Calculated properties

[HSE06 hybrid DFT] Rb2MgNiH6 in P-3m1: calculated smallest valence-to-conduction band separation at the same k-point = 2.85 eV
[HSE06 hybrid DFT] Ba2EuO3Br in P4/nmm: calculated smallest valence-to-conduction band separation at the same k-point = 3.74 eV
[HSE06 hybrid DFT] Li2Sr2PuN4 in C2/m: calculated smallest valence-to-conduction band separation at the same k-point = 1.72 eV
[HSE06 hybrid DFT] ScH2Br in R-3m: calculated smallest valence-to-conduction band separation at the same k-point = 1.10 eV, calculated electronic band gap Eg with SOC included = 0.88 eV
[HSE06 hybrid DFT] Li10Mg4O9 in P42/nmc: calculated smallest valence-to-conduction band separation at the same k-point = 5.60 eV, calculated electronic band gap Eg with SOC included = 5.60 eV
[r²SCAN+rVV10] Cs4SrH6 in R-3c: calculated smallest valence-to-conduction band separation at the same k-point = 3.34 eV
[HSE06 hybrid DFT] HfH2Se in R3m: calculated smallest valence-to-conduction band separation at the same k-point = 1.32 eV, calculated electronic band gap Eg with SOC included = 1.02 eV, calculated spin-orbit-corrected direct band-gap energy = 1.26 eV
[GW (G0W0@r²SCAN)] CoFeF6 in P-1: calculated smallest valence-to-conduction band separation at the same k-point = 2.81 eV, calculated electronic band gap Eg with SOC included = 2.76 eV, VBM splitting between the two spin channels = 1.27 eV, abs(E_CBM↑ − E_CBM↓) = 1.34 eV, spectral weight of the quasiparticle peak at the VBM = 0.62, QP weight at the CBM = 0.59
[GW (G0W0@r²SCAN)] MnSc2TeO8 in Cmmm: calculated smallest valence-to-conduction band separation at the same k-point = 2.94 eV, calculated electronic band gap Eg with SOC included = 2.72 eV, spectral weight of the quasiparticle peak at the VBM = 0.71, QP weight at the CBM = 0.71
[HSE06 hybrid DFT] CaGaSbO5 in C2/c: calculated smallest valence-to-conduction band separation at the same k-point = 4.35 eV, calculated electronic band gap Eg with SOC included = 4.35 eV, calculated spin-orbit-corrected direct band-gap energy = 4.35 eV
[HSE06 hybrid DFT] Ca3SiO4Cl2 in P21/c: calculated smallest valence-to-conduction band separation at the same k-point = 6.29 eV, calculated electronic band gap Eg with SOC included = 6.28 eV
[HSE06 hybrid DFT] CrHPO3·2H2O in P212121: calculated smallest valence-to-conduction band separation at the same k-point = 4.51 eV
[HSE06 hybrid DFT] TlHg3As2Cl3 in Pbcm: calculated smallest valence-to-conduction band separation at the same k-point = 2.06 eV, calculated electronic band gap Eg with SOC included = 1.98 eV, calculated spin-orbit-corrected direct band-gap energy = 2.12 eV
[HSE06 hybrid DFT] C10H12AgN3O6 in P-1: calculated smallest valence-to-conduction band separation at the same k-point = 3.76 eV, calculated electronic band gap Eg with SOC included = 3.70 eV
[HSE06 hybrid DFT] RbKLiAs in R3m: calculated smallest valence-to-conduction band separation at the same k-point = 0.79 eV, calculated electronic band gap Eg with SOC included = 0.72 eV
[HSE06 hybrid DFT] BeHBr in Cmc21: calculated smallest valence-to-conduction band separation at the same k-point = 6.21 eV, calculated electronic band gap Eg with SOC included = 6.00 eV
[HSE06 hybrid DFT] CaSc2ZrO6 in R3: calculated smallest valence-to-conduction band separation at the same k-point = 6.19 eV, calculated electronic band gap Eg with SOC included = 6.12 eV
[HSE06 hybrid DFT] MnSb4Se7 in C2/m: calculated smallest valence-to-conduction band separation at the same k-point = 0.74 eV, calculated electronic band gap Eg with SOC included = 0.61 eV
[HSE06 hybrid DFT] Rb2TiCl2F4 in C2/m: calculated smallest valence-to-conduction band separation at the same k-point = 4.95 eV, calculated electronic band gap Eg with SOC included = 4.90 eV
[HSE06 hybrid DFT] half-Heusler ZrPtSn: calculated smallest valence-to-conduction band separation at the same k-point = 2.15 eV, calculated electronic band gap Eg with SOC included = 1.18 eV, calculated spin-orbit-corrected direct band-gap energy = 2.19 eV
[HSE06 hybrid DFT] ThZnAsN in R-3m: calculated smallest valence-to-conduction band separation at the same k-point = 1.46 eV, calculated electronic band gap Eg with SOC included = 1.23 eV, calculated spin-orbit-corrected direct band-gap energy = 1.36 eV
[HSE06 hybrid DFT] AgSbF7 in Pnma: calculated smallest valence-to-conduction band separation at the same k-point = 2.97 eV, calculated electronic band gap Eg with SOC included = 2.86 eV
[GW (G0W0@r²SCAN)] MgCdSn2As4 in I-4: calculated smallest valence-to-conduction band separation at the same k-point = 0.90 eV, spectral weight of the quasiparticle peak at the VBM = 0.74, QP weight at the CBM = 0.76, calculated electronic band gap Eg with SOC included = 0.82 eV, calculated spin-orbit-corrected direct band-gap energy = 0.82 eV
[GW (G0W0@r²SCAN)] zinc selenite (ZnSeO3) in Pnma: calculated smallest valence-to-conduction band separation at the same k-point = 6.13 eV, spectral weight of the quasiparticle peak at the VBM = 0.79, QP weight at the CBM = 0.83, calculated electronic band gap Eg with SOC included = 5.89 eV, calculated spin-orbit-corrected direct band-gap energy = 6.13 eV